DFT results

compound  symmetry  case  method  remark  (0/−1) CTL above the VBM [eV]  (0/−1) CTL below the CBM [eV]
AlIn3As4  P-43m, no. 215  Mg_{In} center, an ordered alloy  r²SCAN+rVV10 with HSE06 band edges + a hydrogenic model with r²SCAN's band mass  spin-orbit coupling matters here, and is left out; this method missed its lab check  0.04  0.99